First-principles data

crystal & space group & functional & result \\
\hline
Pb$_2$Sb$_2$Te$_5$ & #164 & r²SCAN+rVV10 & electron affinity of the monolayer 4.26 eV; out-of-plane distance between a layer's outermost nuclei 14.98 Å; strain ε of the layer when freed from the bulk -0.4 %; basal spacing of the crystal 17.82 Å; shortest interlayer contact 3.84 Å \\
Sc$_2$GeI$_2$ & #166 & r²SCAN+rVV10 & electron affinity of the monolayer 4.41 eV; out-of-plane distance between a layer's outermost nuclei 6.71 Å; strain ε of the layer when freed from the bulk 0.0 %; basal spacing of the crystal 10.20 Å; shortest interlayer contact 4.20 Å \\
PbTiO3 & P21/m & r²SCAN+rVV10 & electron affinity of the monolayer 2.07 eV; out-of-plane distance between a layer's outermost nuclei 4.43 Å; basal spacing of the crystal 6.30 Å; shortest interlayer contact 3.30 Å \\
TaSe$_2$ & #194 & r²SCAN+rVV10 & electron affinity of the monolayer 5.38 eV; out-of-plane distance between a layer's outermost nuclei 3.35 Å; strain ε of the layer when freed from the bulk 0.0 %; basal spacing of the crystal 6.54 Å; shortest interlayer contact 3.77 Å \\